DFT results

| Formula | Space group | System | Theory | Remark | Mean carrier speed at the Fermi energy [10⁵ m/s] |
|---|---|---|---|---|---|
| Nb2CrZn | P4/mmm | - | HSE06 hybrid DFT | doubtful | 5.112 |
| Ta3Ga | P4/mmm | - | HSE06 hybrid DFT | doubtful | 3.427 |
| PdAuSn2 | P-3m1 | - | r2SCAN meta-GGA | doubtful | 10.17 |
| Ag2SiSn | P4/mmm | - | DFT-LDA | doubtful | 10.45 |
| FeSi | Pm-3m | - | r2SCAN meta-GGA | doubtful | 1.494 |
| hcp Co | - | - | mBEEF | doubtful | 3.659 |
| InSc | P4/mmm | - | HSE06 hybrid DFT | doubtful | 3.967 |
| beta-ZrSi | Cmcm | -1.2% uniaxial strain along [010] | r2SCAN meta-GGA | doubtful | 4.775 |